Simulation summary

compound; space group; method; lattice constant a [Å]; density [g/cm³]; mean distance to the nearest neighbour [Å]; shortest distance between two atoms [Å]; lab value
galena (PbS); Fm-3m; r2SCAN; 5.974; 7.453; 2.987; 2.987; a = 5.94 Å (300 K), density = 7500 kg/m³ (cubic, 299 K)